Crystal, Space group, Case, Functional, Remark, "Distance from the Cu atom to its nearest neighbour, As (charge +1) [Å]", Displacement of the Cu atom from the lattice site (charge +1) [Å]
Ga7AlAs8, #216, "Cu_Al defect, atomically ordered alloy", HSE06, this charge state isn't settled, 2.34, 0.01